Computed values

Crystal  Space group  System  Method  Remark  Formation energy [eV per atom]
copper tin antimonide (CuSn5Sb4)  I4/mmm, #139  -  GGA-PBEsol  -  0.06
Fe2Pt2Pd5  C2/m  spins ferromagnetic  OFR2  doubtful: it includes the strain energy of another functional's geometry  -0.11